DFT results

formula	space group	system	theory	volume [Å³/atom]
Zn₃Hg₂S₄Te	Imm2	ε_biax = -0.8% in the (001) plane	PET-MAD-S 1.6 (machine-learned potential)	23.5